Computed values

Within r²SCAN, Y2MgIrO6 (P21/c) is found to have a sizes of spin moments (with spin-orbit coupling, Ir) of 0.14 μB.
Within r²SCAN + spin-orbit coupling, CrSn2F6 (P-1, no. 2) is found to have an orbital moments (spins along [1 0.10 −0.86], Cr) of -0.033 μB and an orbital moments (spins along [0.14 1 0.38], Cr) of -0.012 μB.
Within r²SCAN, TaFePt2 (P4/mmm) is found to have a field gradient Vzz (Ta) of 0.63 ×10²¹ V/m², a quadrupole coupling size (Ta) of 48.4 MHz and a highest NQR line (Ta) of 10.4 MHz.
Within r²SCAN, Ba8PdAu2In (P2/m, no. 10) is found to have a field gradient Vzz (Au) of -2.91 ×10²¹ V/m² and a field gradient's asymmetry (Au) of 0.91.
YPtSi3 (P2/m, no. 10) was studied in r²SCAN, where its field gradient Vzz (Pt) equals -12.3 ×10²¹ V/m² and its field gradient's asymmetry (Pt) equals 0.08.
Within r²SCAN, amorphous Fe82P18 (remark: a learned potential made the glass) is found to have a Young's modulus of 125.450 GPa.
Within r²SCAN+rVV10, KCeHg2Br8 (P-1, no. 2) is found to have a field gradient Vzz (Hg) of -37.7 ×10²¹ V/m² and a field gradient's asymmetry (Hg) of 0.30.
Sc2MoO6 (P4_2/mnm, no. 136) (at a temperature of 300 K) was studied in r²SCAN, where its lattice thermal conductivity (a) equals 5.0 W/(m K), its lattice thermal conductivity (b) equals 5.0 W/(m K) and its lattice thermal conductivity (c) equals 5.3 W/(m K).
ScIrGa3 (Pm-3m, no. 221) was studied in r²SCAN, where its quadrupole coupling size (Ir) equals 119 MHz and its highest NQR line (Ir) equals 59.6 MHz.
Cs2CoPu3O12 (P-1, no. 2) was studied in r²SCAN+U, where its nearest neighbours (Co–O) equals 1.82 Å, its nearest neighbours (Pu–O) equals 1.85 Å and its nearest neighbours (Cs–O) equals 3.27 Å.
S64.6Sb15Te20.4 glass was studied in HSE06 (remark: a learned potential made the glass; the network and its density may be an artifact of the potential), where its theoretical gap without tail states equals 1.909 eV.
Within r²SCAN + spin-orbit coupling, VCoPt (Cmcm, no. 63) is found to have an orbital moments (spins along b, V) of 0.009 μB, an orbital moments (spins along b, Pt) of 0.018 μB, an orbital moments (spins along c, Co) of 0.059 μB and an orbital moments (spins along c, Pt) of 0.013 μB.